DFT results

We ran DFT-HSE06 on C₁₀H₁₅N₅O₂ [P1̄, No. 2] and found that its calculated VBM–CBM gap is 3.95 eV.

When Ag14InSb [Amm2] is calculated with DFT-r2SCAN, the calculated VBM–CBM gap is 0.00 eV.

We ran DFT-HSE06 on K3Na(BO3)2 [P-3m1] and found that its calculated VBM–CBM gap is 1.90 eV.

We ran DFT-HSE06 on C12H19BO4 [P-1] and found that its calculated VBM–CBM gap is 4.48 eV.

We ran DFT-HSE06 on Cu₃ZnV₄O₁₄ [P1, No. 1] and found that its calculated VBM–CBM gap is 3.34 eV.

When NaBaCeCl₆ [P3̄1c, No. 163] is calculated with r²SCAN+U, the calculated VBM–CBM gap is 2.16 eV.

We ran DFT-HSE06 on Ba₃InP₃ [Pnma, No. 62] and found that its calculated VBM–CBM gap is 1.20 eV.

When fresnoite (Ba₂TiSi₂O₈) is calculated with GW (G₀W₀@r²SCAN), the calculated VBM–CBM gap is 7.07 eV.

When BiCr₂TaO₈ [Cmmm, No. 65] is calculated with DFT-HSE06, the calculated VBM–CBM gap is 1.32 eV.

We ran r²SCAN+rVV10 on La₂YCBi [P4/mmm, No. 123] and found that its calculated VBM–CBM gap is 0.00 eV.

We ran r²SCAN+U on CoO(SO₄) [C2/c, No. 15] and found that its calculated VBM–CBM gap is 0.10 eV.

When LaSc2O4 [Cmcm] is calculated with DFT-HSE06, the calculated VBM–CBM gap is 0.00 eV.